Task: estimate the r2SCAN result for a substitutional Sn impurity at the Si site (Sn_Si) in cubic NiSi2 (Fm-3m).
Answer: Bader charge of Sn 0.56 e, magnetic moment of Sn 0 μB, shortest Sn-Ni distance 2.46 Å and shortest Sn-Si distance 2.76 Å

Q: What does HSE06 give for an In-on-P antisite (In_P) in zinc-blende InP (net spin 3 μB at charge +1 and 2 μB at charge 0) (remark: such values missed their lab check)?
A: The relaxation energy (charge +1, from the geometry of charge 0) is 0.25 eV, the Huang Rhys factor (charge +1, from the geometry of charge 0) is 18, the effective phonon energy (charge +1, along the +1/0 configuration coordinate) is 13 meV, the relaxation energy (charge 0, from the geometry of charge +1) is 0.28 eV, the Huang Rhys factor (charge 0, from the geometry of charge +1) is 17 and the effective phonon energy (charge 0, along the +1/0 configuration coordinate) is 15 meV.